Compound; Space group; Case; Theory; Net moment [μB per atom]
Co5BSi2; I4/mcm; (101) surface, 5.8 Å film; PBEsol; 0.42